First-principles data

Sb_Ge at the a-Ti₀.₅₀(Si,Ge)0.50/Si₀.₅Ge₀.₅ contact (plane 4, site 3, 1 Ge + 3 Si neighbours, sample 4) by a tunnelling model on HSE06 with spin–orbit coupling => log10(contact resistivity in ohm-cm²) -9.32